Within r2SCAN, orthorhombic Mg2Al2O5 (#38) is found to have a ρ_calc of 3.59 g/cm³, an energy above the lowest-energy combination of other phases of 34 meV per atom and a cohesive energy of 5.91 eV/atom.